Calculated properties

[LDA] Au2IrMg3 [P4/mmm, no. 123], Cd at the Mg position (Cd_Mg) (next to 4 Au, 4 Ir and 6 Mg), substitution level 1/12: density of states within about 0.4 eV of the Fermi level = 0.301 states/eV per atom
[HSE06] (110) Ba2SeTe surface [P4/mmm, no. 123], film 13.5 angstroms in thickness: ionization potential = 4.8 eV